Simulation summary

FePdSi2 (P21), (001) surface, 14.0 Å film; DFT (PBE) (remark: doubtful); workfunction 4.62 eV
rhombohedral cobalt aluminum oxide (CoAlO3) (No. 148); DFT-LDA; atomic volume 8.3 A^3/atom